formula & symmetry & case & method & remark & result \\
\hline
RuIr3 & Pm-3m & - & HSE03 & - & density of states N(E) averaged over approximately E$_F$ ± 0.2 eV 0.691 states/eV per atom; ⟨v$_F$⟩ 8.220 10⁵ m/s \\
C18H10F2N2O4 & P-1 & at 3 GPa & r2SCAN+D3(BJ) & - & calculated VBM–CBM gap 0.00 eV \\
hexagonal MoNi$_5$ & P$\bar{6}$2m & P = 5 GPa & DFT-r2SCAN & - & (V − V$_0$)/V$_0$ -1.943 % \\
orthorhombic HgNa$_2$S$_2$SnTe$_2$ & Fmm2 & +1.5% uniaxial deformation along [001] & PET-MAD-S 1.6 (machine-learned potential) & - & E$_{strained}$ − E$_{unstrained}$ 0.491 meV/atom; tension-positive uniaxial stress 0.333 GPa \\
tetragonal Al$_2$Mo$_2$Ti & P4/mbm & ε$_{biax}$ = -1.2% in the (110) plane & DFT-r2SCAN & - & lattice parameter a 6.737 Å; length of lattice vector c 3.351 Å; ρ$_{calc}$ 6.416 g/cm³; nearest-neighbor distance averaged over all atoms 2.513 Å; shortest Al–neighbor distance in the first coordination shell 2.420 Å; distance from Al to its farthest first-shell neighbor 2.665 Å \\
tetragonal Pt$_5$Sn$_2$ & P4/mmm & +2% uniaxial deformation along [110] & DFT-r2SCAN & - & average transverse strain -0.672 % \\
bismuth chloride oxide & - & 2D sheet & DFT (LDA) & doubtful: it includes the strain energy of another functional's geometry & formation energy from the elements -1.48 eV atom⁻¹ \\
rhombohedral CdO$_6$Sc$_2$Si & R3 & - & DFT-PBEsol & - & formation energy from the elements -2.80 eV atom⁻¹ \\